one iodine atom replacing a host atom 3.4 Å beneath the (100) face of ferromagnetic nickel by rev-vdW-DF2 → height of I above the clean surface's top atoms -3.39 Å, displacement of I from the lattice site 0.06 Å, distance from I to the nearest Ni 2.53 Å, Bader charge of I 0.10 e, change in the slab's magnetic moment -2.6 μB, largest displacement of a host atom 0.19 Å
I_Ni in NiAl(100) (Al-terminated, site depth 4.3 Å) by rev-vdW-DF2 → height of I above the clean surface's top atoms -3.94 Å, displacement of I from the lattice site 0.37 Å, distance from I to the nearest Ni 2.56 Å, distance from I to the nearest Al 2.79 Å, Bader charge of I -1.00 e, largest displacement of a host atom 0.65 Å